First-principles data

Task: estimate the DFT-r2SCAN result for Co1 Ga2 Rh1 (P4/mmm).
Answer: interband part of Im ε(ω) at a photon energy of 3 eV 11 and interband part of Im ε(ω) at a photon energy of 5 eV 7.2

Q: What does r2SCAN+rVV10 give for Fr2 Ge2 Hg3 S8 (P-1)?
A: The theoretical band gap is 2.27 eV.

Task: estimate the r2SCAN+rVV10 result for C17H14O7 (P-1).
Answer: energy separation ΔE to the next valence band 0.07 eV

Task: estimate the DFT-r2SCAN result for Cu4 Ge4 La1 Y2 (Immm).
Answer: shortest Ge–Ge bond length 2.49 Å, nearest-neighbour bond length d(Cu–Ge) 2.54 Å, nearest-neighbour bond length d(Y–Ge) 2.97 Å and nearest-neighbour bond length d(La–Ge) 3.01 Å